First-principles data

We ran revPBE on the (001) face of Pd₂Au (Cmcm) (4.0 Å thick) (remark: doubtful: it includes the strain energy of another functional's geometry) and found that its E_surf is 1.22 J/m2. When GeSi₂N₄ (I-42d) is calculated with r2SCAN (remark: doubtful: it includes the strain energy of another functional's geometry), the ΔEf is -0.86 eV per atom. When the (010) face of LiZrNbCu (Pmm2) (19.5 Å thick) is calculated with LDA, the near-Fermi-level density of states (DOS, window half-width ≈ 0.2 eV) is 0.903 states/eV per atom. When Pd2GeSi (P21) is calculated with PBEsol (remark: without LO-TO splitting), the highest phonon wavenumber at q = 0 (without LO–TO splitting) is 330 1/cm. We ran r2SCAN+rVV10 on the (11-20) face of ferroelectric LN (R3c) (5.1 Å thick) and found that its E_surf is 1.20 J/m2. We ran rev-vdW-DF2 on a 2D form of PbSn₂O₃ (Pmmn) (2-layer) and found that its electron affinity is 3.19 eV. We ran MACE-MPA-0 (machine-learned potential) on a neutral magnesium monovacancy (V_Mg) (site 2 of 3) in MgZnO₂ (Cm) (36-atom simulation cell, with respect to the elemental phases) and found that its defect formation energy is 6.50 eV. When CsRbNa₂Be₂F₈ (P3) is calculated with PBEsol, the ΔEf is -3.03 eV per atom. We ran LDA on the (110) face of antifluorite sodium telluride (7.8 Å thick) (remark: doubtful: it includes the strain energy of another functional's geometry) and found that its E_surf is 0.33 J/m2. We ran GFN1-xTB (tight binding) on Al₅InAs₃P₃ (P1) and found that its compression modulus is 64 GPa. We ran HSE06@PBE on Al₂AsP (P-4m2) and found that its calculated Eg is 1.90 eV. We ran PBE on a neutral rubidium monovacancy (V_Rb) in Rb₂PdAgF₆ (I4/mmm) (30 atoms/cell) and found that its near-Fermi-level density of states (DOS, window half-width ≈ 0.4 eV) is 0.246 states/eV per atom. When S substituting for N in rock-salt ScN (Fm-3m) (1 in 16) is calculated with PBEsol, the length of lattice vector a is 4.517 Å, the ⟨dNN⟩ (dopant site, 6-fold coordination) is 2.402 Å and the relative change in volume per atom is 3.092 %. When a germanium-for-phosphorus substitution (Ge_P) in B₂NP (P3m1) (1 in every 9 substituted) is calculated with optB88-vdW (remark: doubtful: it includes the strain energy of another functional's geometry), the ΔE_sub is 2.45 eV. We ran HSE06 on Mg₂Cd₂Te₃Se (C2) and found that its calculated Eg is 2.29 eV. We ran PW91 on the (11-20) face of Cd₅SSe₂Te₂ (R3m) (6.7 Å thick) and found that its ionization potential is 5.58 eV.